Calculated properties

crystal; symmetry; case; method; electron effective mass [m_e]
Si2GeO6; No. 5; -; PBEsol; 0.52
CsLiNb2O6; No. 123; -; PBEsol; 0.38
Rb2NaInF6; No. 225; -; r2SCAN; 0.58
Pb2TiSnO6; No. 25; uniaxial strain ε = +1% along [100]; r2SCAN; 0.65